gas-phase dissociation V(SiH3)Cl3⁺ (rearranged) → V(SiH3)Cl2⁺ (rearranged) + Cl | ωB97M-V//ωB97X-D3(BJ) (remark: not checked against measurements; unsure, as CCSD(T) disagrees) | dissociation energy at 0 K: 3.12 eV
the gas-phase dissociation AsEt⁺ → As⁺ + C2H5 | ωB97M-V//ωB97X-D3(BJ) (remark: not checked against measurements; an atom's spin-orbit lowering may be too small) | dissociation energy at 0 K: 3.54 eV
gas-phase dissociation TiF4(AsH3)⁺ (in loosely held pieces) → TiF4 + AsH3⁺ | ωB97M-V//ωB97X-D3(BJ) (remark: not checked against measurements) | dissociation energy at 0 K: 0.34 eV
the gas-phase dissociation PtBr2(CO)2⁻ → PtBr(CO)2⁻ + Br | ωB97M-V//ωB97X-D3(BJ) (remark: not checked against measurements) | dissociation energy at 0 K: 1.70 eV